Calculated properties

Q: What does DFT-HSE06 give for a Si atom (bonded to 1 O at 1.62 Å, 1 N at 1.75 Å and 2 Si at 2.30 to 2.38 Å; 1.8 Å from the defect's centre; 0.8 Å into the Si from the interface) at an N dangling bond (backed by two Si) (charge 0; spin moment 1 μB; 0.2 Å into the Si from the interface) in a stack of nitrided SiO2 on (110) silicon (remark: one small model of the interface; the defect has rebonded away from its first site)?
A: The silicon partial atomic charge (IAO scheme, ground state) is 0.92 e.